[r2SCAN+rVV10] amorphous SiBCN with 8 at.% H (Si28B24N54C8H10 model), reaction B-N + H2 → B-H + H-N of one molecule with one B-N bond, at one 1.44 Å bond picked for a low product, with the attacked B bonded to 2 N and 1 C, and the leaving N to 1 H and 2 B at angles of 104° and 114° to the bond, in the product (remark: the glass is a bond-switching model): net atomic charge on the attacked B (Bader) = 2.01 e, partial charge (Bader) on the leaving N = -1.60 e, Bader charge on the attacking H atom of the molecule = -0.64 e, q_Bader(transferred H) = 0.42 e
[r2SCAN+rVV10] borophosphosilicate glass with three B and two P to 14 Si (modelled as Si28B6P4O75), reaction B-O + H2 → B-H + H-O of one molecule with one B-O bond, at one 1.35 Å bond picked as typical, with the attacked B bonded to 3 O, and the leaving O to 1 B and 1 Si at an angle of 142° to the bond, in the product (remark: the glass is a bond-switching model): net atomic charge on the attacked B (Bader) = 2.24 e, partial charge (Bader) on the leaving O = -1.45 e, Bader charge on the attacking H atom of the molecule = -0.62 e, q_Bader(transferred H) = 0.66 e